Computed values

1. zincblende gallium monoarsenide, Ag replacing Ga (AgGa), -2 charge state, excluding phonon scattering by free carriers: PBEsol (partly with r²SCAN force constants) + T-matrix and Boltzmann transport (remark: the same calculation in r2SCAN missed its lab check on dopants that give free carriers; the defect's scattering is probably a little low) lattice heat conductivity for 1 × 10¹⁷ defects per cubic centimetre at room temperature 35.9 W m⁻¹ K⁻¹, phononic thermal conductivity at room temperature with 1 × 10¹⁸ defects per cubic centimeter 35.2 W m⁻¹ K⁻¹, κ<sub>L</sub> at room temperature with 1 × 10¹⁹ defects/cm³ 31.3 W m⁻¹ K⁻¹, lattice thermal conductivity at room temperature for a defect concentration of 1 × 10²⁰ cm⁻³ 21.3 W m⁻¹ K⁻¹, k<sub>L</sub> (300 K, defect conc. 1e21 cm⁻³) 10.5 W m⁻¹ K⁻¹
2. aqueous conversion of [NbO(OH)4(H2O)]⁻ (distorted octahedral, singlet) to [NbO2(OH)2]⁻ (tetrahedral, singlet), water in the balanced reaction taken as liquid: LC-ωPBE-D3(BJ)/SMD//B3LYP-D4 with no outer waters (remark: not checked against measurements) standard Gibbs free energy change at 25 °C -1.4 kJ mol⁻¹
3. hydroxylated monoclinic ZrO2(-111), with 4.5 bridging OH per nm², carrying the product of O-H* + Ru(EtCp)2 → O-Ru(EtCp)* + EtCpH, reaction Ru(EtCp)* + H2 → RuH* + EtCpH, surface cell area 1.33 nm²: r²SCAN+rVV10 (remark: the precursor's own reaction is doubtful) H–C separation at the saddle point for the bond that forms 1.12 angstrom, Ru–H separation at the saddle point for the bond that forms 1.58 angstrom, H-H distance at the transition state, for a bond that the reaction breaks 2.93 angstrom, smallest of the 5 scissile ruthenium–carbon bond distances at the transition state 2.04 angstrom, longest of the 5 scissile Ru–C bond lengths in the TS geometry 2.37 angstrom, lower bound on the imaginary frequency of the transition state 101 1/cm
4. a-InGaO (In:Ga = 3:1), In atom (bonded to 5 O; 3.79 Å from the defect) at interstitial H (charge +1; as a hydroxyl; nearest metals Ga at 2.5 Å, In at 2.7 Å, Ga at 2.9 Å, Ga at 3.2 Å and In at 3.2 Å): HSE06 on r²SCAN geometries (remark: such values missed their lab check, which had only other elements; a learned potential made the glass) C_Q (e²qQ/h) of ¹¹⁵In -172 MHz
5. alpha-quartz silicon(IV) oxide [P3<sub>2</sub>21], Ir at an interstitial site (Ir<sub>i</sub>), net magnetization 0 μB (q = -1), 1 μB (q = -2), metastable geometry for q = -2: HISS ΔQ in the one-dimensional configuration coordinate diagram (-1/-2) 11.25 amu^½ Å, maximum atomic displacement between charge states -1 and -2 0.87 angstrom
6. reaction Ru(acac)3* + H* → Ru(acac)2* + Hacac* on Ru(10-15), Hacac: acetylacetone (enol), acac: acetylacetonate: harmonic transition-state theory on optB88-vdW//rev-vdW-DF2 (remark: the same calculation in rev-vdW-DF2 missed its lab check on barriers; a lower path, on which other bonds change too, may exist; the barrier may be far too high, as the path may not begin at the reactant's lowest pose; only an estimate, as no saddle converged) log10 of the forward rate constant in s⁻¹ at 200 °C, per site at unit coverages -8.1, log10 of the forward rate constant in s⁻¹ at 300 °C, per site at unit coverages -4.4, log10 of the forward rate constant in s⁻¹ at 400 °C, per site at unit coverages -1.8, log10 of the reverse rate coefficient in s⁻¹ per surface site at 300 °C, for unit coverages of the reacting species -11.4
7. non-crystalline In–Ga–Zn oxide with [In]:[Ga]:[Zn] = 2:1:3, In atom (neighbours O at 2.10, 2.14, 2.17, 2.21, 2.29 and 2.51 Å; nearest metal Zn at 2.90 Å; 2.34 Å from the defect) at interstitial H (charge +1; as a hydroxyl; nearest metals Zn at 2.3 Å, In at 2.3 Å, Zn at 2.4 Å, Ga at 2.7 Å and Zn at 3.0 Å): LAK on r²SCAN geometries (remark: such values missed their lab check, which had only other elements; a learned potential made the glass) C_Q (e²qQ/h) of ¹¹⁵In -259 MHz, EFG tensor asymmetry 0.19
8. a-Si<sub>3</sub>N<sub>4</sub> with an areal density of 4.3 per nm² for NH<sub>2</sub> and 4.3 per nm² for NH, reaction N-H* + Hf(MeCp)2Me2 → N-Hf(MeCp)2Me* + CH4 (Hf(MeCp)2Me2 = dimethylbis(methylcyclopentadienyl)hafnium), 2.33 nm² surface unit cell, gas-phase pressure of 10 Pa: transition-state theory on optB88-vdW//r²SCAN+rVV10 (remark: not checked against measurements; its edge-sharing tetrahedra may be unusually reactive; one patch of a glass that a learned potential made; the slab has a lower form) Arrhenius activation energy for product desorption into the gas phase at 250 °C 0.13 eV, log10 of the desorption rate constant of the gaseous product in s⁻¹ at 250 °C 12.2